Computed values

## Ta2NbVO10 (space group Pm), uniaxially strained by +1.5% along [001]
PBE results
strain energy: 1.797 meV per atom
uniaxial tensile stress (negative in compression): 2.892 GPa

## SbBr3 (antimony tribromide) (space group C2/m), uniaxially strained by -2.4% along [100]
PBE+D3(BJ) results
strain energy: 1.355 meV per atom
uniaxial tensile stress (negative in compression): -0.505 GPa

## ZnGeN2 (zinc germanium nitride) (space group P3m1), under biaxial strain of +2.25% in the (0001) plane, other dimensions fixed
LAK results
strain energy: 14.28 meV per atom
mean in-plane stress (negative in compression): 8.175 GPa

## AuGaTe2 (space group P4/nmm), +3% equibiaxial strain in (001)
MACE-MPA-0 (machine-learned potential) results
strain energy: 15.62 meV per atom
mean in-plane stress (negative in compression): 3.059 GPa

## CrVO3 (space group R3c), +0.5% equibiaxial strain in (0001)
PET-OMat-S (machine-learned potential) results
strain energy: 0.543 meV per atom
mean in-plane stress (negative in compression): 1.655 GPa

## ordered CuInS1.5Se0.5 (space group C2), uniaxial strain ∥ [010]: +1%, transverse dimensions constant
r2SCAN results
strain energy: 0.624 meV per atom
uniaxial tensile stress (negative in compression): 0.899 GPa

## β-tantalum (space group P42/mnm), uniaxially strained by -1% along [001]
SevenNet-l3i5 (machine-learned potential) results
strain energy: 0.670 meV per atom
uniaxial tensile stress (negative in compression): -1.089 GPa

## CsSc3Au2Te6 (space group C2/m), +1.5% uniaxial strain along [010]
LDA results
strain energy: 0.885 meV per atom
uniaxial tensile stress (negative in compression): 0.686 GPa

## GaAlWO6 (space group P-421m), +0.5% equibiaxial strain in (001)
SevenNet-0+D3(BJ) (machine-learned potential) results
strain energy: 0.534 meV per atom
mean in-plane stress (negative in compression): 1.643 GPa

## Sc5GaN6 (space group P4/mmm), +1% biaxial strain in the (001) plane
MACE-MPA-0+D3(BJ) (machine-learned potential) results
strain energy: 2.742 meV per atom
mean in-plane stress (negative in compression): 3.897 GPa

## ordered Zn0.5Hg0.5Se0.5Te0.5 (space group R3m), -1.5% equibiaxial strain in (10-10)
Stillinger-Weber (force field) results
strain energy: 3.236 meV per atom
mean in-plane stress (negative in compression): -1.274 GPa

## ordered AlSe0.75S0.25 (space group P3m1), -0.8% equibiaxial strain in (0001)
PBEsol+D3(BJ) results
strain energy: 1.103 meV per atom
mean in-plane stress (negative in compression): -0.991 GPa